First-principles data

Formula	Symmetry	System	Theory	Remark	Result
alpha-Al2O3	-	cobalt at an interstitial site, charge +1, spin 1, about S6 symmetry, nucleus: Al with 6 O at 1.84 to 1.97 Å, 3.68 Å from the atom with the most spin, mean of 6 alike	r²SCAN on HSE06 geometries	the sign means little, as η is near 1	²⁷Al quadrupolar coupling constant -2.13 MHz
wurtzite AlN	P63mc	Zr on Al's site next to Zr on Al's site, charge +1, spin 1/2, about Cs symmetry, nucleus: Al with 4 N at 1.88 to 1.89 Å, 3.19 Å from the atom with the most spin, mean of 2 alike	HSE	-	²⁷Al quadrupolar coupling constant 2.52 MHz; η_Q 0.14; net spin within the atom's Voronoi cell 0.003 electrons; s-orbital spin population in the atom's PAW sphere 0.001 electrons; atomic p spin population ρ_p (PAW sphere) 0.001 electrons